First-principles data

PdNb2S6 (space group C2/m), -1.2% biaxial strain in the (010) plane / r2SCAN+D3(BJ) / lattice parameter a: 11.66 Å / unit-cell edge length b: 3.286 Å / unit cell dimension c: 9.819 Å / ρ: 4.740 g/cc / mean nearest-neighbour (NN) spacing: 2.393 Å / shortest Pd–X distance (X in the first shell): 2.319 Å
Gd3Pb7 (space group Cmmm, #65), in the Gd3Sn7 lattice / HSEsol / density of electronic states g(E) within roughly 0.2 eV on either side of the Fermi level: 0.338 states/eV per atom / spin polarisation near the Fermi level: -3.28 % / highest spin moment of any atom: 7.140 μ_B